According to r2SCAN+rVV10//rev-vdW-DF2, the reaction CH2C(CH2)CHO* + O* → CH2C(CH2)CO* + OH* on Ru(0001) (remark: not checked against measurements) has an energy of reaction with all species adsorbed separately of 0.56 eV.
At the optB88-vdW//rev-vdW-DF2 level, the reaction Ni(CH2CHCH)(Cp)* → Ni(Cp)* + CH2CHCH* on Al/Ni-terminated NiAl(110) (remark: this method puts whole depositions too far uphill) shows an energy of reaction with all species adsorbed separately of -0.33 eV.
At the rev-vdW-DF2//r2SCAN+rVV10 level, the reaction HfCp(NMe2)3 → C11H22HfN3* + H* (by C-H scission; HfCp(NMe2)3 = (cyclopentadienyl)tris(dimethylamido)hafnium) at a full inhibitor layer of diethyl sulfide (bound by Et2S → C2H5S* + C2H5*; 2.7 per nm²), less one molecule per cell, on clean W(110) surface (1.48 nm² cell) (remark: not checked against measurements; the inhibitors move aside, over an unknown barrier) shows an energy change of reaction from isolated reactants to adsorbed products of -1.18 eV.
At the r2SCAN+rVV10//rev-vdW-DF2 level, the decomposition of surface-bound CH2CH(CH2)O to surface-bound CH2CH(CH)O and hydrogen adatom on Rh(211) (remark: not checked against measurements; the slab's lower magnetic state isn't used) shows an energy of reaction with all species adsorbed separately of -0.56 eV.
According to RPBE//rev-vdW-DF2, the reaction Al(CH3CH(CH2)CH3)2(EtCp)* → Al(CH3CH(CH2)CH3)(EtCp)* + CH3CH(CH2)CH3* on Al/Co-terminated CoAl(110) (remark: this method puts whole depositions too far uphill; the program warned about an electronic state) has an energy of reaction with all species adsorbed separately of -0.75 eV.
At the rev-vdW-DF2//r2SCAN+rVV10 level, the reaction O-H* + Ru(EtCp)2 → O-Ru(EtCp)* + EtCpH (Ru(EtCp)2 = bis(ethylcyclopentadienyl)ruthenium) at a full inhibitor layer of acetic acid (bound by AcOH + OH* → C2H3O2* + H2O; 6.7 per nm²), less one molecule per cell, on amorphous HfO2 film surface with an areal OH density of 6.7/nm² (1.19 nm² cell) (remark: not checked against measurements; a surface atom is drawn up, over an unknown barrier; one patch of a glass that a learned potential made; other bonds change too) shows an energy change of reaction from isolated reactants to adsorbed products of 1.37 eV and a ΔE_rxn (separated reactants → separated products) of 2.49 eV.
At the optB88-vdW//rev-vdW-DF2 level, loss of a C atom from CCC* to the Mo(111) surface, leaving C2* + C* (remark: not checked against measurements) shows an energy of reaction with all species adsorbed separately of -1.02 eV.
According to r2SCAN+rVV10, the reaction Si-H + HF → Si-F + H2 of one molecule with one Si-H bond in amorphous hydrogenated silicon with 10 at.% hydrogen content (simulated as H12Si108) (at one 1.5 Å bond picked for a low product, with the attacked Si bonded to 1 H and 3 Si, and the leaving H to 1 Si) (remark: this method missed its lab check on reaction energies; a learned potential made the glass; some cells of the glass have a lower form) has an overall reaction energy from the separated molecule and glass to the reacted glass and gaseous by-product (negative if exothermic) of -1.16 eV.
According to RPBE//rev-vdW-DF2, the reaction Hacac* → acac* + H* on Al-terminated θ-CuAl2(001) (Hacac: acetylacetone (enol), acac: acetylacetonate) (remark: not checked against measurements; the surface itself rearranges) has an energy of reaction with all species adsorbed separately of -0.72 eV.
At the r2SCAN+rVV10 level, the reaction N-H* + HfCp(OMe)3 → N-Hf(OMe)3* + CpH (HfCp(OMe)3 = (cyclopentadienyl)trimethoxohafnium) on a-Si3N4 with 4.3 NH2/nm² and 4.3 NH/nm² (1.16 nm² cell) (remark: not checked against measurements; its edge-sharing tetrahedra may be unusually reactive; one patch of a glass that a learned potential made; the slab has a lower form) shows an energy change of reaction from isolated reactants to adsorbed products of -0.95 eV, a ΔE_rxn (separated reactants → separated products) of -0.33 eV and a reaction energy for desorption of the gaseous product of 0.62 eV.
At the RPBE//r2SCAN+rVV10 level, the reaction C (second layer) + Ge (top layer) → C (top layer) + Ge (second layer) (direct exchange between the top two layers; the two bonded atoms swap places directly, with no adatom or vacancy to help) on chlorine-passivated germanium (001) surface with 2×1 periodicity (2.56 nm² cell) (remark: not checked against measurements) shows a reaction energy (ΔE_rxn) of 0.56 eV.
According to ωB97M-V//r2SCAN+rVV10, the reaction TiCl4 → TiCl3* + Cl* on amorphous TiO2 with 4.1 OH per nm² (1.46 nm² cell) (remark: not checked against measurements; one patch of a glass that a learned potential made) has an energy change of reaction from isolated reactants to adsorbed products of -1.19 eV.
According to RPBE//r2SCAN+rVV10, the reaction O-Hf(MeCp)2(OMe)* → O-HfH(MeCp)2* + H2C=O (β-hydride elimination; following O-H* + Hf(MeCp)2Me(OMe) → O-Hf(MeCp)2(OMe)* + CH4; the grafted Hf is bonded to one O of the surface) on α-cristobalite SiO2(101) with 4.9 single silanols per nm² (1.63 nm² cell) (remark: not checked against measurements) has a ΔE_rxn (separated products) of 1.67 eV, a reaction energy to the adsorbed products, before desorption of 1.75 eV and an energy cost of desorbing the gaseous product from the surface of -0.08 eV.
At the RPBE//rev-vdW-DF2 level, the surface step BHOC(CH3)(CHC(CH3)(O))* → BOC(CH3)(CHC(CH3)(O))* + H* on the Ir(111) surface (remark: not checked against measurements) shows an energy of reaction with all species adsorbed separately of -0.69 eV.
At the optB88-vdW//rev-vdW-DF2 level, the reaction MoO(OH)* → MoO2* + H* on Si-terminated Mo3Si(110) (remark: this method puts whole depositions too far uphill) shows an energy of reaction with all species adsorbed separately of -0.28 eV.
According to rev-vdW-DF2//r2SCAN+rVV10, the reaction [C4H9S]* + Ru(tmm)(CO)3 → [C4H9S]Ru(tmm)(CO)2* + CO (Ru(tmm)(CO)3 = tricarbonyl(trimethylenemethane)ruthenium) at a full inhibitor layer of diethyl sulfide (bound by Et2S → C4H9S* + ½ H2; 2.7 per nm²) on clean Cu(111) surface (1.48 nm² cell) (remark: not checked against measurements) has an energy change of reaction from isolated reactants to adsorbed products of 0.89 eV.
At the optB88-vdW//rev-vdW-DF2 level, Co(CO)* → Co* + CO* on the Co/Si-terminated CoSi2(110) surface (remark: this method puts whole depositions too far uphill) shows an energy of reaction with all species adsorbed separately of -0.23 eV.
At the r2SCAN+rVV10//rev-vdW-DF2 level, the reaction Ti(CH3)Cl* → Ti(CH3)* + Cl* on Si-terminated C49-TiSi2(021) (axes a < c < b) (remark: this method puts whole depositions too far uphill) shows an energy of reaction with all species adsorbed separately of 0.25 eV.
According to r2SCAN+rVV10, the ligand transfer F* + BCl3 → Cl* + BFCl2, which hands Cl to a top Al atom (originally bonded to 3 O and 3 F; already with 2 Cl in place of as many F) on fluorinated alpha-Al2O3(0001), 15.3 F/nm² (1.37 nm² cell) (remark: not checked against measurements; a surface atom is also pulled from its site; the product has a lower form) has a ΔE_rxn (separated reactants → separated products) of 1.32 eV and a desorption energy of the gaseous reaction product of 0.12 eV.
According to RPBE//rev-vdW-DF2, the reaction SiHBr3* → SiBr3* + H* on Si-terminated hexagonal MoSi2(10-11) (remark: not checked against measurements; the surface itself rearranges) has an energy of reaction with all species adsorbed separately of -0.28 eV.
According to RPBE//rev-vdW-DF2, the surface reaction Al(acac)(CH3)2(ads) → Al(CH3)2(ads) + acac(ads) on Al3Sc(111) with Al/Sc termination (acac: acetylacetonate) (remark: this method puts whole depositions too far uphill) has an energy of reaction with all species adsorbed separately of -0.44 eV.
At the RPBE//rev-vdW-DF2 level, Al(C2H5)3* + TiCl4* -> Al(C2H5)3Cl* + TiCl3* on γ-TiAl(110) with Al termination (remark: this method puts whole depositions too far uphill; may include the slab's own magnetism) shows an energy of reaction with all species adsorbed separately of -0.02 eV.
According to rev-vdW-DF2//r2SCAN+rVV10, the reaction Ru(EtCp)2 → C14H17Ru* + H* (by C-H scission; Ru(EtCp)2 = bis(ethylcyclopentadienyl)ruthenium) at a full inhibitor layer of acetylacetone (enol) (bound by Hacac → C5H7O2* + ½ H2; 2.7 per nm²), less one molecule per cell, on clean Co(0001) surface (1.47 nm² cell) (remark: not checked against measurements; the inhibitors move aside, over an unknown barrier) has an energy change of reaction from isolated reactants to adsorbed products of -0.56 eV.
According to rev-vdW-DF2//r2SCAN+rVV10, the reaction Ru(tmm)(CO)3 → Ru(tmm)(CO)2* + CO* (Ru(tmm)(CO)3 = tricarbonyl(trimethylenemethane)ruthenium) at a full inhibitor layer of aniline (bound by aniline → C6H6N* + ½ H2; 4.5 per nm²), less one molecule per cell, on bare TiN(100) slab (1.78 nm² cell) (remark: not checked against measurements) has an energy change of reaction from isolated reactants to adsorbed products of 0.39 eV.